DFT results

LaYScGa₂ (space group No. 22); PET-MAD-S 1.6 (machine-learned potential); energy of mixing from LaSc2Ga2 and LaY2Ga2 in the I4/mmm structure 10.14 meV/atom